Computed values

formula & system & method & remark & transition-state Mo–Br bond length for the bond being broken [angstrom] & total net Bader charge of the adsorbed species in the TS geometry [e] & ZPE correction to the forward barrier [eV] \\
\hline
MoO$_2$Br$_2$* → MoO$_2$Br* + Br* over Si-terminated tetragonal MoSi$_2$(112) in the presence of 6.5 CH$_3$ per nm² & slab area 1.24 × 10⁻¹⁴ cm² per cell & rev-vdW-DF2 & the layer has a lower arrangement that the search missed; the saddle has no imaginary mode on a rigid slab; the surface itself rearranges; the layer rearranges into a higher form than its reference, and a lower one may exist; may include a further rebuilding of the surface & 3.78 & -3.38 & -0.01 \\